Computed values

ordered MgScMo0.5W0.5O4 (C2/m) by SevenNet-0 (machine-learned potential) (remark: not the ground state; doubtful: it relaxed to a cell whose proportions differ from the given one's by over 8%) -> bulk modulus B 114 GPa
ordered Hf0.5Ti0.5W3 (Cmmm) by HSE06 hybrid DFT -> volume 16.2 Å^3/atom
NbWSe4 (P2/m) by HSE06 hybrid DFT -> calculated band-gap energy 0.00 eV
Au3Li (P4/mmm), keeping the Au3Zn lattice by GGA-PBEsol -> product of resistivity and electron mean free path along the c direction 9.642 10⁻¹⁶ Ω m²
Sc2SbAsO6 (R3m), +0.8% isotropic strain within the (10-10) plane by PET-OMat-S+D3(BJ) (machine-learned potential) (remark: without LO-TO splitting) -> highest-frequency Γ mode without LO–TO splitting 736 cm-1
MnCoNi4 (Pmm2), at 10 GPa by GGA-PBEsol (remark: without LO-TO splitting) -> highest-frequency Γ mode without LO–TO splitting 318 cm-1
In3Al2P2As3 (R3m), -1% biaxial strain in the (0001) plane by PET-OMat-S+D3(BJ) (machine-learned potential) -> lowest zone-center optical phonon frequency (negative if imaginary) 31.54 cm-1
Ba2BiI (R-3m) by vdW-DF-cx (remark: doubtful: it includes the strain energy of another functional's geometry) -> ΔH_f -1.61 eV atom⁻¹
Li2IrSb (F-43m) by HSE06 hybrid DFT -> calculated band-gap energy 0.00 eV
Sn7STe6 (R-3m) by HSE06 hybrid DFT (remark: doubtful: the gap is so narrow that the bands may be crossed or inverted) -> calculated lowest direct bandgap 0.151 eV
K4NiSb2S8 (P-1), keeping the K4NiP2S8 lattice by HSE06 hybrid DFT -> calculated band-gap energy 2.78 eV
In2Ga3As2Sb3 (R3m), -0.5% biaxial strain in the (10-10) plane by PET-OMAD-S (machine-learned potential) -> volume 28.3 Å^3/atom